DFT results

At the AM05 level, oxygen incorporated on the boron sublattice (site 1 of 3) in BaYB12 [P4/mmm] (1 out of 24) shows a D(E) averaged from about 0.4 eV below to about 0.4 eV above EF of 0.077 states/eV per atom. At the OFR2 level, a neutral carbon interstitial in Sc3ZnO [P63/m] (cell size N_atoms = 30) shows a D(E) averaged from about 0.4 eV below to about 0.4 eV above EF of 0.724 states/eV per atom. According to r²SCAN, MoPt3Cu2 [P4/mmm] has a D(E) averaged from about 0.4 eV below to about 0.4 eV above EF of 0.624 states/eV per atom. At the PBEsol level, Zr2N2Te [P-3m1] shows a D(E) averaged from about 0.4 eV below to about 0.4 eV above EF of 0.133 states/eV per atom. At the PBEsol level, Ba2MgGa7 [P-4m2] shows a D(E) averaged from about 0.4 eV below to about 0.4 eV above EF of 0.299 states/eV per atom, a G_VRH of 33.80 GPa, a VRH-averaged elastic modulus E of 82.99 GPa, an elastic stiffness constant C11 of 83.09 GPa, an elastic stiffness constant C12 of 29.18 GPa and an elastic stiffness constant C13 of 37.68 GPa. According to PBEsol, As substituting for Sb in EuMg2Sb2 [P-3m1] (8.33% As) has a D(E) averaged from about 0.4 eV below to about 0.4 eV above EF of 1.417 states/eV per atom, a DOS spin polarization near EF of 96.99 %, a total magnetization of the cell of 42 Bohr magnetons and a largest on-site spin moment of 6.875 Bohr magnetons. At the r²SCAN level, a neutral missing cobalt atom in PdF2-type cobalt difluoride (cell size N_atoms = 24) (remark: not the ground state; doubtful: the run may have ended in a false, metastable or unconverged electronic or spin state) shows a D(E) averaged from about 0.4 eV below to about 0.4 eV above EF of 0.417 states/eV per atom. At the r²SCAN level, W2Si3C5 [Imm2] shows a D(E) averaged from about 0.4 eV below to about 0.4 eV above EF of 0.320 states/eV per atom. At the HISS level, a neutral hafnium-on-titanium antisite (14-fold site) in HfTi4N [P-1] (cell size N_atoms = 36) shows a D(E) averaged from about 0.4 eV below to about 0.4 eV above EF of 0.451 states/eV per atom. According to HSE06, selenium incorporated on the oxygen sublattice (next to 2 Ir) in pyrochlore iridate Y2Ir2O7 (1 out of 28) (remark: doubtful: the run may have ended in a false, metastable or unconverged electronic or spin state) has a D(E) averaged from about 0.4 eV below to about 0.4 eV above EF of 0.212 states/eV per atom. At the PBEsol level, Sn substituting for As in Cu2AsO4 [I41/amd] (1 in 4) shows a D(E) averaged from about 0.4 eV below to about 0.4 eV above EF of 0.325 states/eV per atom, a DOS spin polarization near EF of -61.45 %, a total magnetization of the cell of 4.992 Bohr magnetons and a largest on-site spin moment of 0.439 Bohr magnetons. At the HSE06 level, a neutral iridium-on-hafnium antisite in HfIr3B4 [P63/m] (cell size N_atoms = 32) shows a D(E) averaged from about 0.4 eV below to about 0.4 eV above EF of 0.186 states/eV per atom. At the r²SCAN+D3(BJ) level, TaTi2SnS8 [C2/m] shows a D(E) averaged from about 0.4 eV below to about 0.4 eV above EF of 0.360 states/eV per atom. At the HSE06 level, Ca3CuN2O [P4/mmm] shows a D(E) averaged from about 0.4 eV below to about 0.4 eV above EF of 0.366 states/eV per atom. At the r²SCAN level, a neutral Au vacancy (4-fold site) in Y2PdAu3Ga4 [P-4m2] (30-atom cell) shows a D(E) averaged from about 0.4 eV below to about 0.4 eV above EF of 0.416 states/eV per atom. At the optPBE-vdW level, mercury incorporated on the gold sublattice (site 1 of 2) in Au3Ag12Cu [P4/mmm] (1 out of 6) shows a D(E) averaged from about 0.4 eV below to about 0.4 eV above EF of 0.282 states/eV per atom. According to BEEF-vdW, La3Ta2N6 [I4/mmm] has a D(E) averaged from about 0.4 eV below to about 0.4 eV above EF of 0.225 states/eV per atom. At the r²SCAN level, a neutral H interstitial in LaCu5 [F-43m] (24-atom cell) shows a D(E) averaged from about 0.4 eV below to about 0.4 eV above EF of 0.413 states/eV per atom. At the r²SCAN+SOC level, aluminum incorporated on the tin sublattice in Cu3Au-type Pt3Sn (1 out of 8) shows a D(E) averaged from about 0.4 eV below to about 0.4 eV above EF of 0.349 states/eV per atom. According to PBEsol, a neutral boron interstitial in Ca8Sb5P [I-4] (cell size N_atoms = 28) has a D(E) averaged from about 0.4 eV below to about 0.4 eV above EF of 0.365 states/eV per atom. At the r²SCAN level, ZrNbVN [P4mm] shows a D(E) averaged from about 0.4 eV below to about 0.4 eV above EF of 0.792 states/eV per atom. According to PBEsol, a neutral magnesium-on-silicon antisite in Mg3Y3CuSi2 [P-62m] (cell size N_atoms = 27) has a D(E) averaged from about 0.4 eV below to about 0.4 eV above EF of 0.450 states/eV per atom. At the optPBE-vdW level, WCo3Ni4 [I4/mmm] shows a D(E) averaged from about 0.4 eV below to about 0.4 eV above EF of 1.150 states/eV per atom, a DOS spin polarization near EF of -34.93 % and a largest on-site spin moment of 1.689 Bohr magnetons. According to WC, SrPd4In [F-43m] has a D(E) averaged from about 0.4 eV below to about 0.4 eV above EF of 0.457 states/eV per atom.